DFT results

formula; space group; case; method; remark; smallest-magnitude principal value of the ³¹P hyperfine tensor [MHz]; middle principal phosphorus-31 HFC value by magnitude [MHz]; largest-magnitude eigenvalue of A(³¹P) [MHz]
zinc-blende gallium(III) phosphide; F-43m, cubic; Sn incorporated on the P sublattice (Sn_P), charge +1, spin 1, about C3v symmetry, nucleus: P with 4 Ga at 2.34 to 2.36 Å, 3.9 Å from the atom with the most spin, mean of 3 alike; DFT-HSE06; "the ground state is unsure; the isotropic part lacks core polarization"; -0.09; 0.33; 10.4